Compound  Case  Theory  Remark  Closest bonding distance of adsorbate Hf to surface N [Å]  Closest bonding distance of adsorbate N to surface Ga [Å]  Largest-magnitude change in Hf-N bond length on adsorption (signed) [Å]  Largest-magnitude change in C-N bond length on adsorption (signed) [Å]  Largest-magnitude change in C-H bond length on adsorption (signed) [Å]
Hf(NEtMe)4 adsorbed on bare GaN(10-10)  coverage 0.55 per nm², intact  r2SCAN+rVV10  partly dissociated, with a bond stretched by over 18%  2.15  1.98  0.369  0.047  -0.013